First-principles data

formula, symmetry, functional, volume [A^3/atom]
La2C2N4ClF, "Pm, #6", r2SCAN, 15.3
Ca2ScO3, "Immm, #71", optB86b-vdW, 12.6